DFT results

Task: estimate the DFT (r2SCAN) result for the (Li_{i} + Zn_{Ga}) complex in GaN (charge state 0).
Answer: Bader effective charge of an individual N atom at a distance of 1.7 Å from the defect center -1.65 e, average Bader charge of 2 N atoms 2.0 Å from the defect center -1.61 e, average Bader charge of 4 Ga atoms 2.7 Å from the defect center 1.58 e, average Bader charge of 2 N atoms 2.9 Å from the defect center -1.66 e, Bader effective charge of an individual N atom at a distance of 3.0 Å from the defect center -1.60 e and Bader effective charge of an individual N atom at a distance of 3.1 Å from the defect center -1.62 e

Q: What does DFT (r2SCAN) give for an N atom (bonded to 5 Ti at 2.04 to 2.22 Å; 3.7 Å from the defect's centre; in the electrode's outer plane) at La on Si's site (2.9 Å into the amorphous SiO2 from the electrode's outer plane) in a stack of TiN(001)/a-SiO2/TiN(001) stack with 1.7 extra O atoms per nm² (remark: one small model of the interface; atoms move off their sites)?
A: The ground-state atoms-in-molecules (AIM) charge on N is -1.71 e.

Q: What does r2SCAN on r2SCAN+rVV10 geometries give for an N atom (in C5H16NSi2; bonded to H and 2 Si, and to Al of the surface) of reacted SiMe3(NHSiMe3) (split into C5H16NSi2 (on Al and N) and CH3 (on Al)) on clean AlN(10-10) surface (at a coverage of 0.59/nm²) (remark: other products may be lower)?
A: The initial-state Bader charge of N (no core hole) is -1.99 e, the final-state Bader charge of N, including the core-hole charge is -1.59 e and the change in adsorbate Bader electron population from the ground state to the core-hole state (overestimates electron transfer) is 0.18.

Task: estimate the DFT (r2SCAN) result for the (B_{N} + Al_{B}) complex in hexagonal BN (expt. lattice, Q = +2).
Answer: Bader effective charge of an individual N atom at a distance of 3.4 Å from the defect center -2.22 e, Bader effective charge of an individual B atom at a distance of 3.5 Å from the defect center 2.21 e and Bader effective charge of an individual B atom at a distance of 3.6 Å from the defect center 2.21 e

Q: What does r2SCAN on r2SCAN+rVV10 geometries give for an N atom (in a molecule with no bond to the surface; bonded to 3 Si) of intact adsorbed trisilylamine on amorphous Al2O3 surface with OH at an areal density of 7.2 nm⁻² (at a coverage of 0.90/nm²) (remark: one small patch, and a learned potential made the glass; the surface is metastable, as it has a lower form)?
A: The initial-state Bader charge of N (no core hole) is -2.30 e, the final-state Bader charge of N, including the core-hole charge is -1.72 e and the change in adsorbate Bader electron population from the ground state to the core-hole state (overestimates electron transfer) is 0.09.

Task: estimate the r2SCAN on r2SCAN+rVV10 geometries result for an N atom (in C4H12N2Zr; bonded to 2 C and Zr, and to Ga of the surface) of the adsorbed product of the step O-H* + O-Zr(NMe2)3* → (O)2Zr(NMe2)2* + HNMe2 (earlier: Zr(NMe2)4 binds at O-H and loses NMe2 as HNMe2) on amorphous InGaZnO4 surface with OH at an areal density of 6.9 nm⁻² (at a coverage of 0.86/nm²) (remark: one small patch, and a learned potential made the glass; the surface is metastable, as it has a lower form; the product may have lower forms).
Answer: initial-state Bader charge of N (no core hole) -1.22 e, final-state Bader charge of N, including the core-hole charge -1.18 e and change in adsorbate Bader electron population from the ground state to the core-hole state (overestimates electron transfer) 0.33

Q: What does r2SCAN on r2SCAN+rVV10 geometries give for an N atom (in C6H18HfN3; bonded to 2 C and Hf; one of 3 alike) of the adsorbed product of the step S-H* + Hf(NMe2)4 → S-Hf(NMe2)3* + HNMe2 on Ge(100)-(2×1), with one SH and one H on each dimer, and every SH on the same side of the row (coverage 0.78 per nm²) (remark: the product may have lower forms)?
A: The initial-state Bader charge of N (no core hole) is -1.30 e, the final-state Bader charge of N, including the core-hole charge is -1.20 e, the change in adsorbate Bader electron population from the ground state to the core-hole state (overestimates electron transfer) is 0.16 and the range of initial-state N 1s core-level shifts among like atoms (max − min) is 0.07 eV.

Q: What does r2SCAN on r2SCAN+rVV10 geometries give for an N atom (in C7H11NZr; bonded to 2 C and Zr, and to Zr of the surface) of the adsorbed product of the step O-H* + O-Zr(C5H5)(NMe2)2* → (O)2Zr(C5H5)(NMe2)* + HNMe2 (earlier: ZrCp(NMe2)3 binds at O-H and loses NMe2 as HNMe2) on hydroxylated (-111) surface of monoclinic ZrO2 with 4.5 bridging OH groups per nm² (at a coverage of 0.75/nm²) (remark: the product may have lower forms)?
A: The initial-state Bader charge of N (no core hole) is -1.30 e, the final-state Bader charge of N, including the core-hole charge is -1.21 e and the change in adsorbate Bader electron population from the ground state to the core-hole state (overestimates electron transfer) is 0.25.

Task: estimate the DFT (r2SCAN) result for an N atom (bonded to 5 Ti at 2.04 to 2.09 Å; 2.7 Å from the defect's centre; 2.2 Å into the electrode from the electrode's outer plane) at Si on Ti's site (0.5 Å outside the electrode's outer plane) in a stack of TiN(001)/monoclinic HfO2(010)/TiN(001) capacitor (remark: one small model of the interface; the stack has a lower, rebuilt form).
Answer: ground-state atoms-in-molecules (AIM) charge on N -1.72 e

Task: estimate the r2SCAN on r2SCAN+rVV10 geometries result for an N atom (in C10H30N5Ta; bonded to 2 C and Ta, and to Hf of the surface; N-C 1.48 Å, N-Ta 2.70 Å, N-surface Hf 2.25 Å) of reacted Ta(NMe2)5 (split into C8H24N4Ta (on Hf and O) and C2H6N (on Hf)) on bare monoclinic HfO2(001) (coverage 0.95 per nm²) (remark: the surface is metastable, as it has a lower form; includes a rearrangement of the slab; other products may be lower).
Answer: initial-state Bader charge of N (no core hole) -1.25 e, final-state Bader charge of N, including the core-hole charge -1.18 e and change in adsorbate Bader electron population from the ground state to the core-hole state (overestimates electron transfer) 0.23

Q: What does DFT (r2SCAN) give for the (O_{N} + Hf_{Si}) complex in beta-N4Si3 (P63/m) (net charge +1, on the nitrogen lattice site with 3 N–Si bonds of 1.73 Å)?
A: The average Bader charge of 2 N atoms 3.1 Å from the defect center is -2.31 e, the Bader effective charge of an individual Si atom at a distance of 3.2 Å from the defect center is 3.09 e, the average Bader charge of 2 N atoms 3.3 Å from the defect center is -2.31 e and the Bader effective charge of an individual N atom at a distance of 3.5 Å from the defect center is -2.32 e.

Q: What does r2SCAN on r2SCAN+rVV10 geometries give for a surface N atom (bonded to 5 Ti, and to W of the adsorbate; level with the adsorbate-free surface's top heavy atom) beside the adsorbed product of the step WCl5 → WCl4* + Cl* on clean TiN(100) surface (at a coverage of 0.86/nm²) (remark: may be in another magnetic state; the product may have lower forms)?
A: The initial-state Bader charge of N (no core hole) is -1.73 e and the final-state Bader charge of N, including the core-hole charge is -1.47 e.

Q: What does r2SCAN on r2SCAN+rVV10 geometries give for an N atom (in C8H24MoN4; bonded to 2 C and Mo; one of 3 alike) of reacted Mo(NMe2)4 (inserted into a surface Si-O bond) on amorphous SiO2 surface with F at an areal density of 4.1 atoms/nm² (at a coverage of 0.69/nm²) (remark: one small patch, and a learned potential made the glass; the surface is metastable, as it has a lower form; other products may be lower)?
A: The initial-state Bader charge of N (no core hole) is -1.10 e, the final-state Bader charge of N, including the core-hole charge is -1.15 e, the change in adsorbate Bader electron population from the ground state to the core-hole state (overestimates electron transfer) is 0.12 and the range of initial-state N 1s core-level shifts among like atoms (max − min) is 0.32 eV.

Q: What does DFT (r2SCAN) give for the (N_{O} + Ge_{La}) complex in hexagonal La2O3 (charge +2, on the O site with 4 La at 2.37 to 2.45 Å, atom: N with 1 O at 1.52 Å, 1 Ge at 1.86 Å and 2 La at 2.59 to 2.60 Å, part of the defect)?
A: The ground-state partial charge on nitrogen from Bader analysis is -0.95 e.

Task: estimate the DFT (r2SCAN) result for the point defect N_{i} in RuTi (Pm-3m) (most favorable position, N surrounded by 2 Ru and 4 Ti atoms).
Answer: partial charge on nitrogen from Bader analysis -1.53 e and nitrogen atomic volume V from Bader partitioning 8.8 Å3

Task: estimate the r2SCAN on r2SCAN+rVV10 geometries result for an N atom (bonded to 2 C and Zr) of intact adsorbed Zr(NMe2)4 on pristine tungsten (110) substrate (at a coverage of 0.88/nm²) (remark: at best metastable, as a reacted form is lower).
Answer: initial-state Bader charge of N (no core hole) -1.27 e

Task: estimate the r2SCAN on r2SCAN+rVV10 geometries result for an N atom (bonded to 2 C and Si) of intact adsorbed SiMe2(NMe2)2 on hydroxylated anatase TiO2(001), with 4.7 terminal OH per nm² (coverage 0.78 per nm²) (remark: the real surface's full reconstruction is left out; at best metastable, as a reacted form is lower).
Answer: initial-state Bader charge of N (no core hole) -1.57 e, final-state Bader charge of N, including the core-hole charge -1.34 e and change in adsorbate Bader electron population from the ground state to the core-hole state (overestimates electron transfer) 0.12

Task: estimate the DFT (r2SCAN) result for an added nitrogen atom in amorphous Ta75Si25 (one cell, lowest-energy site, Ta neighbor distances 2.09, 2.11, 2.17, 2.18, 2.26, 2.26 Å) (remark: a learned potential made the glass).
Answer: N net atomic charge (Bader partitioning) -1.74 e, approximate volume change per added N atom 4.6 Å3 and largest displacement of any host atom (here Ta) 0.44 Å

Task: estimate the DFT (r2SCAN) result for the (V_{N} + C_{N}) complex in N2OSi2 (Cmc21) (charge state +2).
Answer: Bader effective charge of an individual N atom at a distance of 4.2 Å from the defect center -2.29 e and Bader effective charge of an individual N atom at a distance of 5.7 Å from the defect center -2.31 e